{"compound": "ZrMnZn₄", "space_group": "#216", "method": "HSE", "net magnetic moment μ [μB/atom]": 0.20}
{"compound": "L12 Ni₃Sn", "system": "Hf(Sn), 1 of 8 replaced", "method": "r2SCAN+SOC", "ΔE_sub [eV]": -1.37}
{"compound": "SrTiN2", "space_group": "P4/nmm", "system": "(100) surface, 9.6 Å film", "method": "HSE", "E_vac − E_CBM [eV]": 1.40}
{"compound": "Ru₃CoAgAl₅", "space_group": "#8", "system": "Vac(Al)⁰ (next to 2 Ag, 4 Al, 1 Co and 3 Ru), vs. pure elements, 30 atoms/cell", "method": "r2SCAN+rVV10", "remark": "doubtful: it includes the strain energy of another functional's geometry", "E_form [eV]": 1.97}
{"compound": "TaPtSe₃Te", "space_group": "#8", "system": "ultrathin sheet, N = 4 layers", "method": "rVV10", "density of states N(E) averaged over approximately E_F ± 0.2 eV [states/eV per atom]": 0.598}
{"compound": "Fe₂NiTe₂", "space_group": "#72", "system": "ultrathin sheet, 1L", "method": "rVV10", "heat of formation [eV atom⁻¹]": 0.13}
{"compound": "bridgmanite (MgSiO3)", "space_group": "Pnma", "system": "Na substituting for Mg, 1 in 8", "method": "r²SCAN", "a [Å]": 4.951, "b [Å]": 6.895, "lattice constant c [Å]": 4.804, "⟨d⟩ from the doped site to its 8 NNs [Å]": 2.289, "change in average atomic volume [%]": 0.919}
{"compound": "SrCo₂Ga₅", "space_group": "#71", "system": "(100) slab, 9.9 Å slab", "method": "HSE", "calculated band-gap energy [eV]": 0.00}
{"compound": "Cs₂SrCdCl₆", "space_group": "#225", "system": "Vac(Cl)⁰, vs. pure elements, 30 atoms/cell", "method": "HSE", "remark": "doubtful: it includes the strain energy of another functional's geometry", "E_form [eV]": 3.73}
{"compound": "Ca₂Pt₆Si₃", "space_group": "#157", "system": "Sn(Si), 1 of 9 replaced", "method": "r2SCAN+D3(BJ)-ATM", "ΔE_sub [eV]": 1.16}
{"compound": "BaAuZn₂Ga", "space_group": "#107", "method": "r²SCAN", "density of states N(E) averaged over approximately E_F ± 0.4 eV [states/eV per atom]": 0.450}
{"compound": "Fe₄Ir₄Mn₄Al₃Ga", "space_group": "#215", "method": "r²SCAN", "calculated band-gap energy [eV]": 0.00}
{"compound": "Ca2Co3O8", "space_group": "C2/m", "system": "Cl substituting for O (site 1 of 3), 1 in 16", "method": "optB88-vdW", "density of states N(E) averaged over approximately E_F ± 0.4 eV [states/eV per atom]": 0.475, "spin polarisation of the electronic states near the Fermi level [%]": -56.38, "total magnetization of the cell [μ_B]": 5.039, "maximum local spin moment [μ_B]": 0.665}
{"compound": "Nb₃Mo₃AgAl", "space_group": "#146", "system": "Re(Mo), with 8.33% rhenium", "method": "GGA-PBEsol", "density of states N(E) averaged over approximately E_F ± 0.4 eV [states/eV per atom]": 1.007}
{"compound": "V₇Co", "space_group": "#139", "system": "(100) slab, 8.2 Å slab", "method": "HSE", "remark": "doubtful: it includes the strain energy of another functional's geometry", "surface energy γ [J/m2]": 2.87}
{"compound": "Y3Cu2", "space_group": "Cmmm", "system": "(100) surface, 4.4 Å film", "method": "r²SCAN", "density of states N(E) averaged over approximately E_F ± 0.2 eV [states/eV per atom]": 1.291}
{"compound": "Ba₂MgAs₂", "space_group": "#36", "system": "(100) slab, 9.1 Å slab", "method": "HSE12s", "calculated minimum direct band gap [eV]": 0.968}
{"compound": "Mn₂FeAl₃", "space_group": "#123", "system": "(110) slab, 6.0 Å slab", "method": "r²SCAN", "calculated band-gap energy [eV]": 0.00}
{"compound": "Ba₄In₂O", "space_group": "#141", "system": "(001) slab, 15.2 Å slab", "method": "HSE", "WF [eV]": 2.49}
{"compound": "CdZn2S3", "space_group": "P63mc", "system": "Au substituting for Zn (site 2 of 2), 1 in 16", "method": "GGA-PBEsol", "remark": "doubtful: the moment doesn't fit the electron count, so bands are partly filled on this k-mesh", "calculated max. energy gap near E_F [eV]": 1.129, "calculated occupied-unoccupied gap [eV]": 0.000}
{"compound": "SiSe2", "space_group": "P21/c", "system": "Cl substituting for Se (site 3 of 4), 1 in 32", "method": "LDA", "remark": "doubtful: it includes the strain energy of another functional's geometry", "ΔE_sub [eV]": 0.46}
{"compound": "K₃NaAu₂Sb₂", "space_group": "#6", "method": "r²SCAN", "calculated max. energy gap near E_F [eV]": 0.949, "calculated occupied-unoccupied gap [eV]": 0.949}
{"compound": "AsNF₂", "space_group": "#36", "method": "HSE06+D3", "cell volume per atom [Å³ per atom]": 15.6}
{"compound": "K₃RbLi₄Te₄", "space_group": "#107", "method": "PET-OMat-S (machine-learned potential)", "K_0 [GPa]": 19}